Simulation summary

Formula & System & Functional & Remark & Result \\
\hline
α-cristobalite SiO2(101) slab terminated by 4.9 single Si–OH groups per nm² of surface & etch step (*O)3Ti(OH) + HCl(g) → (*O)3TiCl + H2O(g) (HCl replacing OH; Ti in place of the reacting Si atom), 1.63 nm² surface cell & r2SCAN+rVV10 & the saddle covers only a later part of the step; charges from the smooth valence density & Bader charge on the reacting Ti in the TS 2.26 e; Bader charge on the reacting O in the TS -1.32 e; Bader charge on the reacting Cl in the TS -0.61 e; Bader charge on the reacting H in the TS 0.63 e \\
clean (001) surface of C54-type TiSi2 & reaction Mo(NMe2)4 → C8H23MoN4* + H* (by C-H scission; Mo(NMe2)4 = tetrakis(dimethylamido)molybdenum), 1.57 nm² supercell & r2SCAN+rVV10 & other bonds change too; the slab has a lower form & Bader charge on the reacting Ti atom in the transition state 1.35 e; Bader charge on the reacting C atom in the transition state 0.06 e; Bader charge on the reacting H atom in the transition state -0.33 e \\
bare Ru(0001) & reaction TiBr4 → TiBr3* + Br*, 1.01 nm² cell & r2SCAN+rVV10 & other bonds change too & Bader charge on the reacting Ti atom in the transition state 1.48 e; Bader charge on the reacting Br atom in the transition state -0.46 e \\
TiN (100), bare & reaction Si(nPr)(OMe)3 → C6H15O3Si* + H* (by C-H scission, with the H going to the surface's N; Si(nPr)(OMe)3 = trimethoxy(propyl)silane), 1.16 nm² supercell & r2SCAN+rVV10 & crowded by its periodic images & Bader charge on the reacting Ti atom in the transition state 1.85 e; Bader charge on the reacting N atom in the transition state -1.71 e; Bader charge on the reacting C atom in the transition state -0.31 e; Bader charge on the reacting H atom in the transition state 0.33 e \\
bare anatase TiO2(101) & reaction MoO2Cl2 → MoO2Cl* + Cl* (dissociative adsorption), 1.16 nm² cell & r2SCAN+rVV10 & - & Bader charge on the reacting Ti atom in the transition state 2.33 e; Bader charge on the reacting O atom in the transition state -1.19 e; Bader charge on the reacting Mo atom in the transition state 2.57 e; Bader charge on the reacting Cl atom in the transition state -0.57 e \\